{"compound": "AlN", "system": "substitutional Fe impurity at the Al site, charge -1, spin 2, about Cs symmetry, nucleus: Al with 4 N at 1.84 to 1.91 Å, 3.13 Å from the atom with the most spin, mean of 2 alike", "method": "PBEsol on HSE06 geometries", "remark": "not a gapped ground state in this method", "quadrupole coupling constant C_Q(²⁷Al) [MHz]": -4.38, "spin density integrated over the atom's Voronoi cell [electrons]": 0.012}
{"compound": "alpha-Al2O3", "space_group": "R-3c", "system": "Cl on O's site next to Hf on Al's site, charge +1, spin 1/2, about C1 symmetry, nucleus: Al with 6 O at 1.81 to 1.99 Å, 3.19 Å from the atom with the most spin", "method": "HSE06 hybrid DFT", "quadrupole coupling constant C_Q(²⁷Al) [MHz]": -3.89, "electric field gradient asymmetry parameter": 0.70, "spin density integrated over the atom's Voronoi cell [electrons]": 0.006, "site-projected net spin of s character (PAW sphere) [electrons]": 0.002, "PAW-sphere p spin population of the atom [electrons]": 0.001, "d-orbital spin population in the atom's PAW sphere [electrons]": 0.002}